DFT results

r2SCAN+rVV10//rev-vdW-DF2 gives Mo(N(CH3)2)4* -> Mo(CH3NCH2)(N(CH3)2)3* + H* on Mo(110) with 9.1×10¹⁴ CO cm⁻² preadsorbed (surface cell area 1.75 nm²) (remark: the same calculation in rev-vdW-DF2 missed its lab check on clean surfaces' barriers; any barrier to entering the layer is left out) a transition-state energy referenced to the vapour-phase reactant of -2.69 eV.
RPBE//rev-vdW-DF2 predicts that the reaction Ru(CH2CHCHCH2)(PhEt)* → Ru(CH2CHCHCH2)* + PhEt* on Ru(10-15) precovered with 1.2 PhEt per nm² (1.69 nm² cell, PhEt: ethylbenzene) (remark: the barrier may be too high, as the path starts above the reactants' lowest state; the saddle has no imaginary mode on a rigid slab) has a transition-state energy referenced to the vapour-phase reactant of -0.74 eV.